| Formula | Symmetry | System | Functional | Result |
|---|---|---|---|---|
| monoclinic Sr-Li-Mg-Pd compound Sr6LiMgPd6 | C2/m | - | PBEsol | K_0 47 GPa |
| monoclinic Rh-Sn compound RhSn4 | C2/m | neutral Rh-on-Sn antisite (RhSn), simulation box of 30 atoms | r²SCAN | density of states N(E) averaged over approximately E_F ± 0.4 eV 0.415 states/eV per atom |